{"formula": "CaTiO3 (calcium titanium oxide)", "sg": "#29", "xc": "r²SCAN", "electronic dielectric constant": 5.30, "lowest zone-centre optical mode frequency [1/cm]": 46, "wavenumber of the highest vibrational mode at the Brillouin zone center with TO–LO splitting [1/cm]": 832, "average frequency of the IR-active modes [1/cm]": 109, "measured": "CaTiO3 (Pnma): electronic permittivity 6 (square of refractive index)"}
{"formula": "Mg2Zn3Ti5O15 (magnesium zinc titanium oxide)", "sg": "#9", "xc": "r2SCAN+U", "electronic dielectric constant": 5.13, "lowest zone-centre optical mode frequency [1/cm]": 88, "wavenumber of the highest vibrational mode at the Brillouin zone center with TO–LO splitting [1/cm]": 805}
{"formula": "TiTaVO6 (titanium tantalum vanadium oxide)", "sg": "#102", "xc": "HSE06, on the structure from r2SCAN", "electronic dielectric constant": 5.47}
{"formula": "2H-SiC", "xc": "r²SCAN", "electronic dielectric constant": 6.59, "lowest zone-centre optical mode frequency [1/cm]": 271, "wavenumber of the highest vibrational mode at the Brillouin zone center with TO–LO splitting [1/cm]": 979, "average frequency of the IR-active modes [1/cm]": 791, "measured": "electronic permittivity 6.51 (2H, in the basal plane)"}
{"formula": "ZnAlON", "sg": "#26", "xc": "r2SCANh", "electronic dielectric constant": 4.00, "lowest zone-centre optical mode frequency [1/cm]": 109, "wavenumber of the highest vibrational mode at the Brillouin zone center with TO–LO splitting [1/cm]": 917}
{"formula": "Mg3Cd4SnTe8 (magnesium cadmium tin telluride)", "sg": "#160", "xc": "r²SCAN", "electronic dielectric constant": 7.28}
{"formula": "MgTa2O6", "sg": "P42/mnm", "xc": "r²SCAN", "electronic dielectric constant": 4.68, "lowest optical phonon frequency [1/cm]": 25, "wavenumber of the highest vibrational mode at the Brillouin zone center with TO–LO splitting [1/cm]": 891, "largest principal refractive index": 2.23, "largest principal component of the Born dynamical charge on tantalum [e]": 7.72}
{"formula": "Hf2ZrGeO8", "sg": "#121", "xc": "r²SCAN", "electronic dielectric constant": 4.61, "lowest zone-centre optical mode frequency [1/cm]": 88, "wavenumber of the highest vibrational mode at the Brillouin zone center with TO–LO splitting [1/cm]": 795, "average frequency of the IR-active modes [1/cm]": 163}